Computed values

Compound, Space group, Functional, Result
Mg(IO₃)₂·4H₂O, "P2₁/c, No. 14", r2SCAN+rVV10, I NQCC (absolute value) 918 MHz; highest zero-field quadrupole resonance frequency of the I nuclei 274 MHz
Zr₄RhGa, "I422, No. 97", r2SCAN, V/N 20 Å³ per atom
Mn₃FeP₄, "Pm, No. 6", r2SCAN, zz component of the Fe electric-field-gradient tensor in its principal axis system -5.11 ×10²¹ V/m²; asymmetry parameter of the electric field gradient at Fe 0.82
HgScTc₂O₈, "P-3m1, No. 164", r2SCAN+rVV10, E_f -1.8 eV atom⁻¹
Cs₂K₃NpO₆, "C2/m, No. 12", r2SCAN, Bader partial charge averaged over Cs sites 0.82 e; Bader partial charge averaged over K sites 0.84 e; Bader partial charge averaged over Np sites 2.85 e; Bader partial charge averaged over O sites -1.17 e
AlOF, "P2₁/c, No. 14", r2SCAN, stiffness matrix element C11 231 GPa; stiffness matrix element C12 81.3 GPa; stiffness matrix element C13 123 GPa; stiffness matrix element C22 180 GPa; stiffness matrix element C23 100 GPa; stiffness matrix element C33 240 GPa
Rb₄CuAgAs₂, "C2/m, No. 12", HSE06, calculated band gap E_g 1.8 eV
Nb3Ni2Si, Fd-3m, r2SCAN, Nb 4d projected DOS at the Fermi level (states/eV per Nb atom) 0.93; Ni 3d projected DOS at the Fermi level (states/eV per Ni atom) 0.60; Si 3p projected DOS at the Fermi level (states/eV per Si atom) 0.11